Calculated properties

formula  symmetry  functional  result
YScPdPt  F-43m, no. 216  DFT (r2SCAN)  computed band gap with spin-orbit coupling 0.00 eV
Ti2OsPdSb2  I-42d, no. 122  DFT (r2SCAN)  mean Bader basin volume (Ti) 11.2 Å³; mean Bader basin volume (Os) 24.4 Å³; mean Bader basin volume (Pd) 21.8 Å³; mean Bader basin volume (Sb) 24.2 Å³
Cs3Ca2US6  C2/m, no. 12  r2SCAN+rVV10  mean Bader basin volume (Cs) 35.5 Å³; mean Bader basin volume (Ca) 13.7 Å³; mean Bader basin volume (U) 18.5 Å³; mean Bader basin volume (S) 32.9 Å³
RbGdFeO3  P21/m, no. 11  r2SCAN+U  mean electron mass 0.61 m_e
LaTiTeO6  P312, no. 149  DFT (r2SCAN)  shear modulus 52.3 GPa; Young's modulus 139 GPa; Poisson ratio 0.33; density 5.44 g/cm³; hydrostatic bulk modulus 129 GPa; universal anisotropy index 0.98
KLiNpF6  P-31c, no. 163  hybrid DFT (HSE06)  computed band gap 4.21 eV
MnFeF4  Pnc2, no. 30  r2SCAN+U  net moment 0.00 μB/atom
Mg3Zr12Zn  P4/mmm, no. 123  DFT (r2SCAN)  reflectance (450 nm) 51 %; reflectance (550 nm) 55 %; reflectance (633 nm) 59 %; reflectance (650 nm) 60 %
WFeCo2  Fm-3m, no. 225  DFT (r2SCAN)  mean Bader basin volume (W) 15.1 Å³; mean Bader basin volume (Fe) 10.9 Å³; mean Bader basin volume (Co) 11.9 Å³
Cs2Cu(SeO4)2·4H2O  P21/c, no. 14  r2SCAN shifted to the HSE06 gap  refractive index at 589 nm (at 32° from a) 1.54; refractive index at 589 nm (along b) 1.55; refractive index at 589 nm (at 12° from c) 1.57
TlPuTiCl6  C2/c  hybrid DFT (HSE06)  computed least direct gap 1.66 eV
C20H18N2O8  P-1, no. 2  r2SCAN+rVV10 shifted to the HSE06 gap  computed onset above band gap 0.14 eV; onset of direct absorption at 10 per μm 3.36 eV; direct absorption at 589 nm 0.00 per μm; efficiency of an ideal solar cell 0.5 μm thick by direct absorption 1.8 %
FrGdMo2O8  P2/c, no. 13  r2SCAN+U  net moment 0.00 μB/atom
La2AgAuZn4  Amm2, no. 38  DFT (r2SCAN)  interband ε2 (3 eV) 9.5; interband ε2 (5 eV) 5.8
CsAgPdBr6  P312, no. 149  hybrid DFT (HSE06)  computed least direct gap 1.39 eV; computed band gap with spin-orbit coupling 1.34 eV
C4H12N2O13Si6  C2/c, no. 15  hybrid DFT (HSE06)  computed least direct gap 6.87 eV; computed band gap with spin-orbit coupling 6.81 eV